Simulation summary

According to r2SCAN+rVV10, the band of the wag of CH2 bonded to C and N (mixed with the umbrella of CH3 bonded to C; 3 modes per cell) at the reacting site after the step Hf(NEtMe)4 → Hf(NEtMe)3* + NEtMe* on clean silicon (100) surface with p(2×2) dimer buckling (1.2 nm² cell) (remark: the product may have lower forms) has a share of the named motion in the band of 62 %. At the r2SCAN+rVV10 level, the band of the Hf-O stretch of OH bonded to Hf (one mode per cell) at the reacting site after the step O-HfCl3* + H2O → O-HfCl2(OH)* + HCl (earlier: HfCl4 binds at O-H and loses Cl as HCl) on α-cristobalite SiO2(101) with 4.9 single silanols per nm² (1.6 nm² cell) (remark: the product may have lower forms; less sure, as it couples to atoms that were held) shows a share of the named motion in the band of 73 %. According to r2SCAN+rVV10, the band of the Mo-F stretch of F bonded to Mo (2 modes per cell) at the reacting site after the step N-MoF5* + N2H4 → N-MoF4(NHNH2)* + HF (earlier: MoF6 binds at N-H and loses F as HF; one surface proton had also moved) on β-Si3N4(0001) with 6.0 NH2/nm² and 6.0 NH/nm² (1.5 nm² cell) (remark: the product may have lower forms; less sure, as it couples to atoms that were held) has a share of the named motion in the band of 55 %. According to r2SCAN+rVV10, the band of the antisymmetric Ga-N stretch of NH bonded to three Ga (mixed with the skeletal bend at NH bonded to three Ga; one mode per cell) at the reacting site before the step H* + H* → H2(g) (at two bonded surface atoms (Ga-H and N-H)) on otherwise clean GaN(10-10) (1.3 nm² cell) (remark: less sure, as it couples to atoms that were held) has a share of the named motion in the band of 53 %. According to r2SCAN+rVV10, the band of the bend of OH bonded to two Al (mixed with the bend of OH bonded to two Al and Hf; the higher in wavenumber of 2 such; 5 modes per cell) at the reacting site after the step O-H* + HfI4 → O-HfI3* + HI on surface-hydroxylated α-Al2O3(0001) with bridge-bonded OH at an areal density of 15.3 nm⁻² (1.4 nm² cell) (remark: the product may have lower forms) has a share of the named motion in the band of 71 %.